[HSE06 hybrid DFT] Pt2CdCu in P4/mmm: theoretical energy gap = 0.00 eV
[SevenNet-l3i5 (machine-learned potential)] K2O5P2S in #44 (remark: without LO-TO splitting): highest phonon wavenumber at q = 0 (without LO–TO splitting) = 1182 cm⁻¹
[r²SCAN+D3(BJ)-ATM] BaO8PdV2 in #147: heat of formation = -2.23 eV atom⁻¹
[vdW-DF-cx] AlInSe3 in #12: heat of formation = -0.64 eV atom⁻¹
[HSE06 hybrid DFT] CrNbO6Sr2 in #12 (remark: not the ground state): cell volume per atom = 12.2 Å³/atom
[HSE06 hybrid DFT] FrLuTe2 in #194: theoretical Eg (direct) = 2.277 eV
[DFT (PBEsol)] Ag2CdSSe3Sn in #8: heat of formation = -0.31 eV atom⁻¹
[PET-OMat-S (machine-learned potential)] Ag8NbV in #65: heat of formation = 0.15 eV atom⁻¹
[DFT (PBEsol)] NbPdZr2 in #123 (remark: without LO-TO splitting): highest phonon wavenumber at q = 0 (without LO–TO splitting) = 206 cm⁻¹
[SevenNet-0 (machine-learned potential)] LuFCl2 in C2/c: lowest ω_opt(Γ) (< 0 if imaginary) = 61.24 cm⁻¹
[HSE06 hybrid DFT] AlInN2 in #31: theoretical Eg (direct) = 2.220 eV; vs expt.: Al0.5In0.5N (alloy, wurtzite, P63mc): optical gap = 2.56 eV (film, sputtered on sapphire, degenerate n-type 10^20-10^21 cm-3, Burstein-Moss shifted)
[MACE-MPA-0 (machine-learned potential)] Co3NiPd2Pt6 in #2: K0 = 223 GPa